According to r²SCAN, LaBi2RuO8 (space group Cmmm) has a La 5d PDOS per atom integrated over occupied states of 1.1, a normalized first moment of the occupied La 5d projected density of states about E$_{F}$ of -3.48 eV, a La 4f PDOS per atom integrated over occupied states of 0.2, a normalized first moment of the occupied La 4f projected density of states about E$_{F}$ of -2.35 eV, a Bi 6s PDOS per atom integrated over occupied states of 1.7 and a normalized first moment of the occupied Bi 6s projected density of states about E$_{F}$ of -8.72 eV.
According to r²SCAN, CaIr4Sb12 (space group Im-3) has a cell volume per atom of 24.4 A^3/atom.
According to r²SCAN, SnScSr (space group P4/nmm, #129) has a real part ε$_{1}$ of the complex permittivity for 633 nm light of 7.2 and an ε$_{2}$ at 633 nm of 15.
At the r²SCAN level, ZnLa$_{8}$ (space group I4/mmm, #139) shows an unscreened free-carrier plasma energy ħω_p of 3.38 eV, an unscreened plasma energy (minimum over polarisation directions) of 3.04 eV, a first (lowest) plasmon energy of 9.65 eV, a −ε′/ε″ (633 nm) of 0.87, a solar energy absorption of an opaque layer of 25 % and a VLT (10 nm film) of 19 %.